Formula, Space group, System, experiment, Functional, Computed band-gap energy [eV]
ordered BeSn0.5Ge0.5PAs, C2, -, -, optPBE-vdW, 0.7
MgLuNi2P2, P-3m1, -, -, hybrid DFT (HSE06), 0.0
Mg2Si, Fm-3m, -, "band gap = 0.77 eV (antifluorite, 0 K, indirect)", r²SCAN0, 1.3
ordered Ta0.5Nb0.5AsO5, Amm2, -, -, hybrid DFT (HSE06), 5.0
Tl2In3P3S3, Pm, -, -, DD-RSH-CAM, 1.3
Zn4Si, I4/m, -, -, BLYP, 0.0
HfSc2Mn3Ge3, Amm2, -, -, hybrid DFT (HSE06), 0.0
Lu2BiAsO8, C2, lattice fixed to that of Lu2BiSbO8, -, DFT (PBEsol), 1.1
NBrCl, P-1, "(100)-plane biaxial strain: +2.4%, cell clamped out of plane", -, MS-PBEl, 2.4
delafossite CuInO2, -, under +2.4% shear between [0001] and [1-100], -, PBE0, 2.5
zinc-blende Si0.5Ge0.5, -, -, "Si0.5Ge0.5 (alloy, amorphous): optical gap = 1.45 eV (film, hydrogenated a-Si,Ge:H, about 50 at.% Ge, glow discharge, Tauc plot)", WC, 0.5
ordered In0.25Ga0.75P0.5Sb0.5, P-4m2, -, -, hybrid DFT (HSE06), 0.7